{"formula": "MnCu₄S₅ (manganese copper sulfide)", "sg": "I4̄, #82", "case": "(100) surface plane, film 4.0 angstroms in thickness", "xc": "r2SCAN meta-GGA", "net magnetization [Bohr magnetons per atom]": 0.24}
{"formula": "Rb₂MnCu₂Te₄ (rubidium manganese copper telluride)", "case": "thin film exposing the (110) face, thickness ≈ 8 Å, indices referred to the ordered cell, S substituted for the outermost Te", "xc": "DFT (PBEsol)", "WF [eV]": 4.02}
{"formula": "Hf4ZnInC2", "sg": "P-6m2", "xc": "DFT (PBEsol)", "DOS within ~0.4 eV of EF [states/eV per atom]": 0.490}
{"formula": "In₄Ga₃As₆Sb", "sg": "R3m, #160", "case": "neutral gallium-site vacancy (next to 3 As and 1 Sb), 42-site supercell", "xc": "HSE06 hybrid DFT", "theoretical energy of the lowest unoccupied state relative to the highest occupied state [eV]": 0.000}
{"formula": "VSn₂S₂Se₄", "sg": "Cm, #8", "xc": "HSEsol", "net magnetization [Bohr magnetons per atom]": 0.11}
{"formula": "B₄CO₄", "sg": "I4̄, #82", "xc": "HSE06 hybrid DFT", "theoretical Eg^dir [eV]": 7.359}
{"formula": "Hf₂TaSi₂ (hafnium tantalum silicide)", "sg": "P4/mbm, #127", "xc": "r2SCAN+rVV10", "E_form [eV per atom]": -0.86}
{"formula": "inverse Heusler Fe₂CoSi", "case": "neutral silicon-site vacancy, 32-atom supercell, referenced to the pure elements", "xc": "SevenNet-0 (machine-learned potential)", "formation energy [eV]": 3.06}
{"formula": "La₂Ni₂Ga intermetallic", "sg": "Cmmm, #65", "xc": "DFT (PBEsol)", "average volume per atom [A^3/atom]": 20.6}
{"formula": "In₂AlBP₄", "sg": "Amm2, #38", "case": "zinc-on-aluminum substitution, 1 out of 4", "xc": "PET-MAD-S 1.6+D3(BJ) (machine-learned potential)", "substitution energy E_sub [eV]": 0.96}
{"formula": "Ba₂ZrCrO₆ (barium zirconium chromium oxide)", "sg": "Fm3̄m, #225", "case": "niobium-on-chromium substitution, 1 out of 4", "xc": "DFT (PBEsol)", "substitution energy E_sub [eV]": -3.65}
{"formula": "Cr₃Ga₄ intermetallic", "sg": "C2/m, #12", "xc": "DFT (PBEsol)", "DOS within ~0.4 eV of EF [states/eV per atom]": 0.713}